First-principles data

Calculations on a Br substitutional on C in perovskite Ti3AlC (doped with 25% bromine) with r2SCAN yield a cell length a of 4.274 Å, a ⟨d⟩ from the doped site to its 6 NNs of 2.352 Å and a volume change per atom of 7.859 %.
Calculations on an Y substitutional on Mg in orthorhombic MgSiN2 (Pna2_1, no. 33) (1 out of 8) with HSE06 yield a cell length a of 5.303 Å, a b-axis length of 6.544 Å, a c-axis lattice parameter of 5.005 Å, a ⟨d⟩ from the doped site to its 4 NNs of 2.305 Å and a volume change per atom of 2.695 %.
Calculations on Hg substituting for Zn in SrCa2ZnO4 (Cmcm) (1 in 4) with r2SCAN yield a cell length a of 3.406 Å, a b-axis length of 11.53 Å, a c-axis lattice parameter of 11.81 Å, a ⟨d⟩ from the doped site to its 4 NNs of 2.204 Å and a volume change per atom of 2.903 %.
With r2SCAN, we obtain for tetragonal Mg2RuPt9 (P4/mmm, no. 123) a cell length a of 3.914 Å and a c-axis lattice parameter of 11.80 Å.
Calculations on tetragonal ordered Mn3Ge0.5Si0.5 (P4/mmm, no. 123) with r2SCAN yield a cell length a of 3.726 Å and a c-axis lattice parameter of 7.347 Å.
Calculations on rhombohedral Cu2MoBr6 (R-3, no. 148) with r2SCAN+D3(BJ) yield a cell length a of 6.567 Å, a c-axis lattice parameter of 18.52 Å, a theoretical density of 5.061 g cm⁻³, an average nearest-neighbor distance of 2.366 Å and an average spacing between adjacent layers of 6.172 Å.
With r2SCAN, we obtain for hexagonal Zn3S2Te (P6_3mc, no. 186) a cell length a of 3.984 Å and a c-axis lattice parameter of 19.57 Å.
Calculations on triclinic ordered TiMo4Ge1.5Si1.5 (P1, no. 1) with r2SCAN yield a cell length a of 4.918 Å, a b-axis length of 7.325 Å and a c-axis lattice parameter of 7.340 Å.
Calculations on an Ag substitutional on Mg in tetragonal MgIn2SnAs4 (I-42m, no. 121) (1 out of 5) with r2SCAN yield a cell length a of 6.104 Å, a c-axis lattice parameter of 12.03 Å, a ⟨d⟩ from the doped site to its 4 NNs of 2.572 Å and a volume change per atom of -0.193 %.
Calculations on a Mo substitutional on As in monoclinic NaH4AsO5 (P2_1/m, no. 11) (1 out of 4) with HSE06 yield a cell length a of 5.688 Å, a b-axis length of 7.184 Å, a c-axis lattice parameter of 5.917 Å, a ⟨d⟩ from the doped site to its 4 NNs of 1.828 Å and a volume change per atom of 2.997 %.
With r2SCAN, we obtain for tetragonal Sr2CaPd3Sb4 (P-4m2, no. 115) a cell length a of 4.639 Å and a c-axis lattice parameter of 11.91 Å.
With r2SCAN+rVV10, we obtain for a Ni substitutional on Nb in 1T-NbSe2 (P-3m1, no. 164) (1 out of 9) a cell length a of 3.505 Å, a c-axis lattice parameter of 6.172 Å, a ⟨d⟩ from the doped site to its 6 NNs of 2.412 Å and a volume change per atom of -0.819 %.
With r2SCAN, we obtain for a Hf substitutional on Sc in orthorhombic Sc2InF7 (Cmmm, no. 65) (1 out of 8) a cell length a of 6.572 Å, a b-axis length of 10.82 Å, a c-axis lattice parameter of 4.084 Å, a ⟨d⟩ from the doped site to its 7 NNs of 2.060 Å and a volume change per atom of 1.574 %.
With r2SCAN, we obtain for monoclinic Mo2Sb3 (C2/m, no. 12) a cell length a of 14.53 Å, a b-axis length of 3.414 Å, a c-axis lattice parameter of 10.45 Å, a theoretical density of 8.706 g cm⁻³, an average nearest-neighbor distance of 2.717 Å and a conventional-cell β of 124.9 deg.
Calculations on a Pt substitutional on Fe in CsCl-type FeSi (1 out of 16) with r2SCAN yield a cell length a of 2.756 Å, a ⟨d⟩ from the doped site to its 8 NNs of 2.493 Å and a volume change per atom of 3.195 %.
Calculations on a Si substitutional on As (site 1 of 2) in tetragonal SrLaAs2O8 (I-4, no. 82) (1 out of 4) with r2SCAN yield a cell length a of 5.197 Å, a c-axis lattice parameter of 11.97 Å, a ⟨d⟩ from the doped site to its 4 NNs of 1.634 Å and a volume change per atom of -0.913 %.
Calculations on tetragonal Cs2SCl4Br2 (I4/mmm, no. 139) with r2SCAN yield a cell length a of 7.525 Å and a c-axis lattice parameter of 10.14 Å.
Calculations on tetragonal Ca2HfPt7P3 (I-4m2, no. 119) with r2SCAN yield a cell length a of 4.049 Å and a c-axis lattice parameter of 27.26 Å.
With PBEsol, we obtain for Pb substituting for Si in MgSiO3 post-perovskite (Cmcm) (1 in 6) a cell length a of 2.790 Å, a b-axis length of 9.296 Å, a c-axis lattice parameter of 6.877 Å, a ⟨d⟩ from the doped site to its 6 NNs of 2.111 Å and a volume change per atom of 9.072 %.
With r2SCAN, we obtain for a Pd substitutional on Pt in cubic RhPt3 (Pm-3m, no. 221) (doped with 8.33% palladium) a cell length a of 3.904 Å, a ⟨d⟩ from the doped site to its 12 NNs of 2.762 Å and a volume change per atom of -0.190 %.
With r2SCAN, we obtain for As substituting for P (3-fold site) in RhNiP (P31m) (1 in 9) a cell length a of 5.962 Å, a c-axis lattice parameter of 3.500 Å, a ⟨d⟩ from the doped site to its 3 NNs of 2.290 Å and a volume change per atom of 1.203 %.
With HSE06, we obtain for tetragonal LiGaSe2 (P-4m2, no. 115) a cell length a of 3.912 Å, a c-axis lattice parameter of 6.040 Å, a theoretical density of 4.215 g cm⁻³, an average nearest-neighbor distance of 2.451 Å and an average distance d_avg from Ga to the 4 nearest atoms of 2.430 Å. In the lab, LiGaSe2 (Pna21) shows a density of 4.24 g/cm³ (single crystal, calculated from X-ray cell).
Calculations on a Zn substitutional on Tl in tetragonal Tl2MnSnTe4 (I-42m, no. 121) (1 out of 8) with r2SCAN (remark: not the ground state) yield a cell length a of 8.609 Å, a c-axis lattice parameter of 7.094 Å, a ⟨d⟩ from the doped site to its 10 NNs of 3.548 Å and a volume change per atom of -1.634 %.
Calculations on tetragonal NbRuCoAl (P4mm, no. 99) with r2SCAN (remark: not the ground state) yield a cell length a of 3.055 Å and a c-axis lattice parameter of 17.92 Å.
With r2SCAN, we obtain for CaRu2GeAs (I4mm) a cell length a of 4.222 Å, a c-axis lattice parameter of 10.11 Å, a theoretical density of 7.185 g cm⁻³, an average nearest-neighbor distance of 2.586 Å and a shortest interatomic contact of 2.411 Å.
With PBEsol, we obtain for a Ce substitutional on La in tetragonal BaLa2ZnS5 (I4/mcm, no. 140) (1 out of 8) a cell length a of 7.863 Å, a c-axis lattice parameter of 13.51 Å, a ⟨d⟩ from the doped site to its 8 NNs of 2.946 Å and a volume change per atom of -0.409 %.
With HSE06, we obtain for Rb2MnCl4 (I4/mmm) a cell length a of 5.084 Å and a c-axis lattice parameter of 16.28 Å. When Rb2MnCl4 (I4/mmm) is measured, a = 5.049 Å (K2NiF4 type, X-ray powder diffraction).
With PBEsol, we obtain for Ni substituting for Co in YbCo2 (Fd-3m) (1 in 16) a cell length a of 7.005 Å, a ⟨d⟩ from the doped site to its 6 NNs of 2.500 Å and a volume change per atom of -0.009 %.
With r2SCAN, we obtain for a Ca substitutional on Y in β-Y2Si2O7 (1 out of 6) a cell length a of 6.850 Å, a b-axis length of 9.113 Å, a c-axis lattice parameter of 4.744 Å, a ⟨d⟩ from the doped site to its 6 NNs of 2.364 Å and a volume change per atom of 1.095 %.
With r2SCAN, we obtain for a Pd substitutional on Ni in orthorhombic NiSnSb (Pmn2_1, no. 31) (1 out of 8) a cell length a of 3.429 Å, a b-axis length of 5.644 Å, a c-axis lattice parameter of 6.514 Å, a ⟨d⟩ from the doped site to its 6 NNs of 2.673 Å and a volume change per atom of 1.014 %.
Calculations on a Hf substitutional on vanadium in L12 VCo3 (doped with 12.5% hafnium) with r2SCAN yield a cell length a of 3.500 Å, a ⟨d⟩ from the doped site to its 12 NNs of 2.553 Å and a volume change per atom of 2.126 %.
With r2SCAN, we obtain for an Ag substitutional on Rh in hexagonal Sc3Rh2In3 (P-62m, no. 189) (1 out of 6) a cell length a of 7.434 Å, a c-axis lattice parameter of 3.355 Å, a ⟨d⟩ from the doped site to its 11 NNs of 3.000 Å and a volume change per atom of 1.929 %.